Calculated properties

According to r²SCAN, TiV5Ir2 (P-4m2) has an EFG Vzz (Ir) of -2.77 ×10²¹ V/m², an asymmetry parameter of the electric field gradient at Ir of 0.26, a magnitude of CQ(Ir) of 54.7 MHz and a highest Ir NQR frequency of 27.6 MHz.